Computed values

Compound; Space group; System; Method; Electronic density of states near the Fermi level (within about 0.4 eV) [states/eV per atom]
Ti5Te4; I4/m, No. 87; Pt_Ti (12-fold site), 1 out of 15; HSEsol; 0.539